compound	symmetry	system	method	remark	result	experiment
Ge2SnN4	Pm	-	GGA-PBEsol	-	conduction-band effective mass 0.19 m₀	-
GeAsSe	-	neutral Ge vacancy (site 1 of 2) in a sheet, 24-atom cell, from the pure elements	SevenNet-l3i5+D3(BJ) (machine-learned potential)	-	formation energy 1.4 eV	-
monoclinic GaAlO3	-	(100) facet, 17.7 Å thick film	SevenNet-0 (machine-learned potential)	-	E_surf 0.4 J m⁻²	-
HfSnSe2Te2	Pm, no. 6	2D slab, number of layers: 2	PBE+D3(BJ)	-	⟨d_NN⟩ 2.745 Å; thickness between the outermost atoms 9.950 Å; mean interlayer d-spacing 6.524 Å	-
ordered Sr0.5Ca1.5Pd2In	P1, no. 1	-	r²SCAN	-	density 6.037 g/cm3; ⟨d_NN⟩ 2.867 Å; unit-cell parameter a 5.828 Å; length of lattice vector b 5.868 Å; c-axis length 8.221 Å; mean bond length at the Sr site for 15-fold coordination 3.467 Å	-
ordered W0.4Mo0.6	C2/m, no. 12	-	PET-OMat-S (machine-learned potential)	-	heat of formation 0.0 eV atom⁻¹	-
Fe3Co2Pd intermetallic	Cmmm, no. 65	-	GGA-PBE	-	heat of formation 0.0 eV atom⁻¹	-
YScAlN3 (yttrium scandium aluminum nitride)	P3m1, no. 156	-	PET-OMAD-S+D3(BJ) (machine-learned potential)	-	cell volume per atom 11 Å^3/atom	-
bcc niobium	-	(001) facet, 19.6 Å thick film	GGA-PBEsol	-	E_surf 2.6 J m⁻²	Nb (Im-3m): mean surface energy 2.1 J/m² (high temperature, near melting point)
CdSiP2 (cadmium silicon phosphide)	-	slab model of the (11-20) surface, ca. 8 Å thick, in the ordered crystal's own setting, outermost P sites occupied by Sb	HSE	-	calculated band gap 1.0 eV	-
ordered AlAs0.5P0.5	P3m1, no. 156	(11-20) facet, 3.9 Å thick film	GGA-PBE	-	E_vac − E_CBM 3.9 eV	-
B2 IrAl	Pm-3m	neutral H interstitial, 32-atom cell, Al-rich	GGA-PBEsol	-	formation energy 1.5 eV	-
CoNi2O3 (cobalt nickel oxide)	P-3m1, no. 164	neutral Co vacancy, vs. pure elements, 24 atoms/cell	GGA-PBEsol	-	formation energy -1.0 eV	-
frohbergite (iron ditelluride)	-	(010) facet, 12.3 Å thick film	r²SCAN	doubtful	density of states within about 0.2 eV of the Fermi energy 0.399 states/eV per atom	-
ZrSnS4 (zirconium tin sulfide)	P2/m, no. 10	-	PBE+D3(BJ)	-	unit-cell parameter a 5.706 Å; length of lattice vector b 3.639 Å; c-axis length 6.404 Å; density 4.226 g/cm3; ⟨d_NN⟩ 2.555 Å; conventional unit-cell parameter β 91.97 °	-
SnPt2Se6 (tin platinum selenide)	R-3, no. 148	neutral Se on the Sn site, vs. pure elements, 36 atoms/cell	r²SCAN	doubtful: it includes the strain energy of another functional's geometry	formation energy 2.1 eV	-
TaMoN2 (tantalum molybdenum nitride)	P-3m1, no. 164	(10-10) facet, 9.9 Å thick film	WC	-	calculated band gap 0.0 eV	-
SnBiSbS4	R3m, no. 160	2D slab, number of layers: 2	DFT-LDA	-	cleavage energy E_cl 0.2 J m⁻²	-
MgCdZn3Se5	Imm2	(100) surface, 4.1 Å film	HSEsol	-	calculated minimum direct band gap 3.133 eV	-
θ-alumina	C2/m, no. 12	(001) facet, 21.7 Å thick film	SevenNet-l3i5+D3(BJ) (machine-learned potential)	-	E_surf 1.8 J m⁻²	Al2O3 (phase not stated): mean surface energy 0.905 J/m² (face)
ScBiSb2Te6	-	Ge substituting for Sb (site 1 of 2) in a sheet, 1 out of 4	GGA-PBEsol	doubtful	E_vac − E_F 4.9 eV	-
ordered Cd0.5Zn0.5S	P3m1, no. 156	(11-20) facet, 5.9 Å thick film	PBEsol+D3(BJ)	-	E_surf 0.7 J m⁻²	-
SnBiSbTe4	R3m, no. 160	2D slab, 1L nanosheet	DFT-LDA	-	calculated band gap 0.7 eV	-
PtNiGe (platinum nickel germanide)	Pmmn, no. 59	-	MACE-MPA-0 (machine-learned potential)	-	heat of formation -0.3 eV atom⁻¹	-